Calculated properties

Calculations on ordered Hf0.5Zr0.5O2(001) (#4) (t_film = 10.6 Å) with HSE06@PBE yield an electron affinity χ of 1.3 eV.

With SevenNet-l3i5 (machine-learned potential), we obtain for Ag1 As2 Co1(11-20) (#164) (t_film = 7.6 Å) a γ_surf of 0.9 J/m2.